Simulation summary

Q: What does TASK give for Bi2Pb4O (space group #139) (cell parameters taken from Ca4Bi2O)?
A: The density of states within about 0.2 eV of the Fermi energy is 0.138 states/eV per atom.

Q: What does PET-OMAD-S (machine-learned potential) give for ordered Rb0.5K0.5ZnAs (space group #164) (remark: without LO-TO splitting)?
A: The highest Γ-point phonon frequency is 240 cm^-1.